DFT results

* rhombohedral Cd₂Zn₃S₅ [#160]: PET-MAD-S 1.6+D3(BJ) (machine-learned potential) volume 21.4 A^3/atom
* trigonal CdZnSe₂ [#156]: PET-MAD-S 1.6 (machine-learned potential) volume 25.7 A^3/atom